First-principles data

RPBE run on zirconium adatom on the silicon-terminated (110) face of C49-phase ZrSi₂, most stable rearrangement of the surface atoms found with 1×1 periodicity (remark: not checked against measurements; its lowest form is Si vacancy plus Zr on Si's site plus 2 × Si adatom; may include the magnetism of the slab's underside; this form of the face wouldn't be stable in equilibrium) finished: effective energy of formation at 300 °C with respect to the bulk stoichiometric crystal = 0.70 eV